AlGaAsSb (space group R3m) by LDA -> volume 25.3 Å³/atom